DFT results

crystal & case & theory & remark & result \\
\hline
amorphous HfO2 with 6.7 F per nm² & Cl atom (bonded to B, and to Hf of the surface; Cl-B 1.97 Å, Cl-surface Hf 2.62 Å) of intact adsorbed BCl3, coverage 0.84 per nm² & HSE06 ΔSCF on r2SCAN+rVV10 geometries & its lab check passed, but had no case like this; one small patch, and a learned potential made the glass; the surface is metastable, as it has a lower form & core-level Cl 2p3/2 binding energy (from the vacuum level of the adsorbate-free surface, calibrated to one measured line) 205.15 eV \\
clean (100) surface of TiN & Cl atom (bonded to W, and to Ti of the surface; one of 4 alike) of intact adsorbed WCl5, adsorbate coverage of 0.86 per nm² & PBEsol ΔSCF on r2SCAN+rVV10 geometries & its lab check passed, but had no case like this & core-level Cl 2p3/2 binding energy (from the Fermi level, calibrated to one measured line) 199.01 eV \\
Si(100)-(2×1), with one F on each dimer atom & Cl atom (bonded to Ta; Cl-Ta 2.23 Å) of intact adsorbed TaCl5, coverage 0.85 per nm² & HSE06 ΔSCF on r2SCAN+rVV10 geometries & its lab check passed, but had no case like this; less sure, as electrons probably drifted into a level that the hole pulls down & core-level Cl 2p3/2 binding energy (from the vacuum level of the adsorbate-free surface, calibrated to one measured line) 205.80 eV \\
surface-hydroxylated m-ZrO$_{2}$($\bar{1}$11) (4.5 OH_br/nm²) & Cl atom (in CH3AlCl; bonded to Al, and to Zr of the surface) of the adsorbed product of the step O-H* + AlMe2Cl → O-AlMeCl* + CH4, adsorbate coverage of 0.75 per nm² & r2SCAN ΔSCF on r2SCAN+rVV10 geometries & its lab check passed, but had no case like this; the product may have lower forms & core-level Cl 2p3/2 binding energy (from the vacuum level of the adsorbate-free surface, calibrated to one measured line) 204.01 eV \\
Ge(100)-(2×1), with one SH and one H on each dimer, and every SH on the same side of the row & Cl atom (in Cl3Ti; bonded to Ti; accepting an H bond from S; one of 3 alike) of the adsorbed product of the step S-H* + TiCl4 → S-TiCl3* + HCl, coverage 0.78 per nm² & HSE06 ΔSCF on r2SCAN+rVV10 geometries & its lab check passed, but had no case like this; the product may have lower forms; less sure, as electrons probably drifted into a level that the hole pulls down & core-level Cl 2p3/2 binding energy (from the vacuum level of the adsorbate-free surface, calibrated to one measured line) 204.22 eV \\
AlN(10-10), with one F on each top Al and one H on each top N & Cl atom (in BCl2; bonded to B; one of 2 alike) of reacted BCl3 (split into BCl2F (with F from the slab, with no bond to the surface) and Cl (on Al)), coverage 1.08 per nm² & r2SCAN ΔSCF on r2SCAN+rVV10 geometries & its lab check passed, but had no case like this; other products may be lower & core-level Cl 2p3/2 binding energy (from the vacuum level of the adsorbate-free surface, calibrated to one measured line) 206.42 eV \\
bare amorphous Al2O3 & Cl atom (bonded to Zr; 1.7 Å above the adsorbate-free surface's top heavy atom) of intact adsorbed ZrCl4, coverage 0.90 per nm² & PBEsol ΔSCF on r2SCAN+rVV10 geometries & its lab check passed, but had no case like this; one small patch, and a learned potential made the glass; at best metastable, as a reacted form is lower & core-level Cl 2p3/2 binding energy (from the vacuum level of the adsorbate-free surface, calibrated to one measured line) 204.69 eV \\
pristine C54 TiSi$_{2}$(001) & Cl atom (in C2H6ClSi; bonded to Si, and to Ti of the surface) of reacted SiMe2Cl2 (split into C2H6ClSi (on Si and Ti) and Cl (on Ti)), adsorbate coverage of 0.64 per nm² & RPBE ΔSCF on r2SCAN+rVV10 geometries & its lab check passed, but had no case like this; the thin slab distorts; the surface is metastable, as it has a lower form; other products may be lower & core-level Cl 2p3/2 binding energy (from the Fermi level, calibrated to one measured line) 200.01 eV \\
p(2×2)-O/Ir(111) (0.25 ML, fcc hollow) & Cl atom (bonded to W, and to Ir of the surface; Cl-W 2.58 Å, Cl-surface Ir 2.40 Å) of intact adsorbed WOCl4, adsorbate coverage of 0.98 per nm² & RPBE ΔSCF on r2SCAN+rVV10 geometries & its lab check passed, but had no case like this; partly dissociated, with a bond stretched by over 18%; at best metastable, as a reacted form is lower; a bond of the surface opens & core-level Cl 2p3/2 binding energy (from the Fermi level, calibrated to one measured line) 198.08 eV \\
structurally distorted (100)-oriented cubic TaN with a bare surface & Cl atom (in Cl2In; bonded to In, and to Ta of the surface; one of 2 alike) of reacted InCl3 (split into Cl2In (on Ta) and Cl (on Ta)), adsorbate coverage of 0.65 per nm² & r2SCAN ΔSCF on r2SCAN+rVV10 geometries & its lab check passed, but had no case like this; the thin slab distorts; the surface is metastable, as it has a lower form; the slab is probably too thin, so it may be 0.4 eV off; other products may be lower & core-level Cl 2p3/2 binding energy (from the Fermi level, calibrated to one measured line) 198.73 eV \\